ωB97M-V//ωB97X-D3(BJ) predicts that gaseous Sn(OH)(iPr-amd) (name: (N,N'-diisopropylacetamidinato)(hydroxo)tin) (remark: not checked against measurements; the ion is at best metastable; a dipole-bound anion wouldn't show in this basis) has an EA_ad of -0.05 eV.